First-principles data

At the r²SCAN ΔSCF on r²SCAN+rVV10 geometries level, a surface Co atom (bonded to 9 Co, and to F of the adsorbate; 0.1 Å above the adsorbate-free surface's top heavy atom; one of 3 alike) beside intact adsorbed MoF6 on clean (0001) surface of cobalt (coverage 1.19 per nm²) (remark: its lab check passed, but had no case like this; at best metastable, as a reacted form is lower; about the mean of a spin-split line) shows a Co 2p3/2 chemical shift referenced to the substrate's own Co 2p3/2 line of -0.15 eV, a Co 2p3/2 core-level shift excluding final-state screening, relative to the same line of the substrate of -0.19 eV and a final-state (screening) contribution to the Co 2p3/2 binding energy shift from the substrate line of 0.04 eV.
At the r²SCAN ΔSCF on r²SCAN+rVV10 geometries level, a surface Co atom (bonded to 7 Si, and to In of the adsorbate; 0.5 Å below the adsorbate-free surface's top heavy atom) beside intact adsorbed InCl3 on Si-terminated bare CoSi2(111) surface (outermost trilayer Si-Co-Si) (coverage 0.91 per nm²) (remark: its lab check passed, but had no case like this; at best metastable, as a reacted form is lower) shows a Co 2p3/2 chemical shift referenced to the substrate's own Co 2p3/2 line of 0.00 eV, a Co 2p3/2 core-level shift excluding final-state screening, relative to the same line of the substrate of 0.09 eV and a final-state (screening) contribution to the Co 2p3/2 binding energy shift from the substrate line of -0.09 eV.